Simulation summary

crystal	symmetry	system	method	⟨d_NN⟩ [Å]	minimum first-shell distance around Hg [Å]	longest Hg–neighbour distance in the first coordination sphere [Å]
F6 Hg1 Rb2	Fm-3m	under uniaxial strain of +1.6% in the [001] direction, other dimensions fixed	r²SCAN	2.304	2.084	2.114